Computed values

| Compound | Space group | Theory | Result |
|---|---|---|---|
| NiO2 | P6_3mc | r2SCAN+U+rVV10 | average on-site harmonic force constant for nickel 611 N/m; average on-site harmonic force constant for oxygen 285 N/m |
| Ca2TaWO6 | P2_1/c | r2SCAN+U | average on-site harmonic force constant for calcium 117 N/m; average on-site harmonic force constant for tantalum 502 N/m; average on-site harmonic force constant for tungsten 400 N/m; average on-site harmonic force constant for oxygen 203 N/m |
| Ca3Ni2O7 | Cmc2_1 | r2SCAN+U | average on-site harmonic force constant for calcium 126 N/m; average on-site harmonic force constant for nickel 371 N/m; average on-site harmonic force constant for oxygen 156 N/m |
| GaRuO4 | P2_1/c | DFT-r2SCAN | average on-site harmonic force constant for gallium 224 N/m; average on-site harmonic force constant for ruthenium 540 N/m; average on-site harmonic force constant for oxygen 236 N/m |
| AsSeS | P2_1 | r2SCAN+rVV10 | average on-site harmonic force constant for arsenic 163 N/m; average on-site harmonic force constant for selenium 126 N/m; average on-site harmonic force constant for sulfur 119 N/m |
| BiCdO3 | R3 | DFT-r2SCAN | average on-site harmonic force constant for bismuth 295 N/m; average on-site harmonic force constant for cadmium 119 N/m; average on-site harmonic force constant for oxygen 135 N/m |
| SrP2O6 | P2_1/c | DFT-r2SCAN | average on-site harmonic force constant for strontium 98 N/m; average on-site harmonic force constant for phosphorus 1042 N/m; average on-site harmonic force constant for oxygen 384 N/m |
| aragonite-type SrCO3 | - | DFT-r2SCAN | average on-site harmonic force constant for strontium 112 N/m; average on-site harmonic force constant for carbon 900 N/m; average on-site harmonic force constant for oxygen 381 N/m |
| Y2ScSbO7 | Imma | DFT-r2SCAN | average on-site harmonic force constant for yttrium 182 N/m; average on-site harmonic force constant for scandium 256 N/m; average on-site harmonic force constant for antimony 633 N/m; average on-site harmonic force constant for oxygen 211 N/m |
| Cs2GeF6 | Fm-3m | DFT-r2SCAN | average on-site harmonic force constant for cesium 33 N/m; average on-site harmonic force constant for germanium 609 N/m; average on-site harmonic force constant for fluorine 141 N/m |
| Li10PbSi2O10 | C2/m | DFT-r2SCAN | average on-site harmonic force constant for lithium 83 N/m; average on-site harmonic force constant for lead 180 N/m; average on-site harmonic force constant for silicon 736 N/m; average on-site harmonic force constant for oxygen 247 N/m |
| Ba3Sc2TeO9 | P63mc | DFT-r2SCAN | average on-site harmonic force constant for barium 87 N/m; average on-site harmonic force constant for scandium 295 N/m; average on-site harmonic force constant for tellurium 746 N/m; average on-site harmonic force constant for oxygen 179 N/m |
| FeTi4(PO4)6 | P-1 | r2SCAN+U | average on-site harmonic force constant for iron 115 N/m; average on-site harmonic force constant for titanium 403 N/m; average on-site harmonic force constant for phosphorus 984 N/m; average on-site harmonic force constant for oxygen 354 N/m |
| CaRuF6 | R-3 | DFT-r2SCAN | average on-site harmonic force constant for calcium 136 N/m; average on-site harmonic force constant for ruthenium 725 N/m; average on-site harmonic force constant for fluorine 129 N/m |
| CuZn2AlS4 | I-42m | DFT-r2SCAN | average on-site harmonic force constant for copper 61 N/m; average on-site harmonic force constant for zinc 111 N/m; average on-site harmonic force constant for aluminum 205 N/m; average on-site harmonic force constant for sulfur 167 N/m |
| RbOH·H2O | Cmc2_1 | DFT-r2SCAN | average on-site harmonic force constant for rubidium 38 N/m; average on-site harmonic force constant for oxygen 382 N/m; average on-site harmonic force constant for hydrogen 226 N/m |
| olivine-type CoPO4 | - | r2SCAN+U | average on-site harmonic force constant for cobalt 248 N/m; average on-site harmonic force constant for phosphorus 922 N/m; average on-site harmonic force constant for oxygen 337 N/m |
| K3V5O14 | P31m | DFT-r2SCAN | average on-site harmonic force constant for potassium 28 N/m; average on-site harmonic force constant for vanadium 690 N/m; average on-site harmonic force constant for oxygen 249 N/m |
| LaBiO3 | R3c | DFT-r2SCAN | average on-site harmonic force constant for lanthanum 186 N/m; average on-site harmonic force constant for bismuth 207 N/m; average on-site harmonic force constant for oxygen 116 N/m |
| MgSn3Se4 | R-3m | r2SCAN+rVV10 | average on-site harmonic force constant for magnesium 45 N/m; average on-site harmonic force constant for tin 48 N/m; average on-site harmonic force constant for selenium 56 N/m |
| tetragonal PbTiO3 | - | DFT-r2SCAN | average on-site harmonic force constant for lead 105 N/m; average on-site harmonic force constant for titanium 390 N/m; average on-site harmonic force constant for oxygen 173 N/m |
| gamma-In2Se3 | P61 | r2SCAN+rVV10 | average on-site harmonic force constant for indium 131 N/m; average on-site harmonic force constant for selenium 110 N/m |
| Ba2Cu2O5 | Pna2_1 | DFT-r2SCAN | average on-site harmonic force constant for barium 97 N/m; average on-site harmonic force constant for copper 417 N/m; average on-site harmonic force constant for oxygen 182 N/m |
| BaYAgS3 | Cmcm | DFT-r2SCAN | average on-site harmonic force constant for silver 75 N/m; average on-site harmonic force constant for barium 59 N/m; average on-site harmonic force constant for yttrium 112 N/m; average on-site harmonic force constant for sulfur 96 N/m |
| Ni2TaGa | Fm-3m | DFT-r2SCAN | average on-site harmonic force constant for nickel 77 N/m; average on-site harmonic force constant for tantalum 209 N/m; average on-site harmonic force constant for gallium 136 N/m |
| YCrO4F | C2/m | DFT-r2SCAN | average on-site harmonic force constant for yttrium 220 N/m; average on-site harmonic force constant for chromium 1024 N/m; average on-site harmonic force constant for oxygen 275 N/m; average on-site harmonic force constant for fluorine 105 N/m |
| SrAl4O7 | C2/c | DFT-r2SCAN | average on-site harmonic force constant for strontium 117 N/m; average on-site harmonic force constant for aluminum 461 N/m; average on-site harmonic force constant for oxygen 294 N/m |
| VTe | P4/nmm | r2SCAN+rVV10 | average on-site harmonic force constant for vanadium 169 N/m; average on-site harmonic force constant for tellurium 130 N/m |
| NaPdPS4 | I4/mcm | DFT-r2SCAN | average on-site harmonic force constant for sodium 17 N/m; average on-site harmonic force constant for palladium 216 N/m; average on-site harmonic force constant for phosphorus 373 N/m; average on-site harmonic force constant for sulfur 161 N/m |
| KErW2O8 | C2/c | DFT-r2SCAN | average on-site harmonic force constant for potassium 41 N/m; average on-site harmonic force constant for erbium 220 N/m; average on-site harmonic force constant for tungsten 824 N/m; average on-site harmonic force constant for oxygen 263 N/m |
| ordered AgIn0.5Ga0.5Te2 | I-4 | r2SCAN+rVV10 | average on-site harmonic force constant for silver 52 N/m; average on-site harmonic force constant for indium 114 N/m; average on-site harmonic force constant for gallium 122 N/m; average on-site harmonic force constant for tellurium 114 N/m |
| PdPt2F9 | C2 | DFT-r2SCAN | average on-site harmonic force constant for palladium 101 N/m; average on-site harmonic force constant for platinum 701 N/m; average on-site harmonic force constant for fluorine 139 N/m |